Calculated properties

Calculations on the gas-phase reaction ZnCl2 + HF → ZnFCl + HCl with transition-state theory on ωB97M-V//PBE0-D3(BJ) (remark: not checked against measurements; the saddle lies below the separated products; the barrier from the reactants' complex may be much higher) yield a log10 of the rate per molecule in s⁻¹ under 100 Pa of the co-reactant (200 °C) of 0.2, a log10 of the rate per molecule in s⁻¹ under 100 Pa of the co-reactant (300 °C) of 0.9 and a log10 of the rate per molecule in s⁻¹ under 100 Pa of the co-reactant (400 °C) of 1.4.